hexagonal WSe2 (2H, P63/mmc) with 6.25% Te occupancy of the Se site (2.0×10²¹ Te atoms/cm³), bulk layered material, ordered neutral dopants, lattice constants fixed at pristine r2SCAN+rVV10 values, SOC neglected by HSE06 on r2SCAN+rVV10 geometries (remark: not checked against measurements) -> band velocity relative to the undoped band's (corrected for the array's band folding, conduction band, at the level that one electron per dopant would reach) 1.07, spectral weight kept by the unfolded band (conduction band, at the level that one electron per dopant would reach) 96 %, share of the band on Te (conduction band, at the level that one electron per dopant would reach) 3.8 %, share of the band on the replaced atom before doping (conduction band, at the level that one electron per dopant would reach) 2.3 %
Ca adatom on free-standing single-layer hexagonal BN with an SW defect, transition state for permeation through the layer by r2SCAN+rVV10 (remark: the atom heals the defect) -> deformation energy of the sheet 0.92 eV